{"formula": "Li₂HgO₂", "sg": "Fddd, #70", "xc": "HSE06 hybrid DFT", "mean atomic volume [Å3/atom]": 11.6}
{"formula": "Ta₂Co₂In", "sg": "P4/mbm, #127", "xc": "r2SCAN meta-GGA", "calculated bandgap energy [eV]": 0.00}